Q: What does PET-OMat-S (machine-learned potential) give for MnGaAl<sub>3</sub> [Imma, orthorhombic] ((001)-plane biaxial strain: +1.5%)?
A: The energy difference ΔE with respect to the unstrained lattice is 4.472 meV/atom and the ⟨σ<sub>∥</sub>⟩ (tension positive) is 2.976 GPa.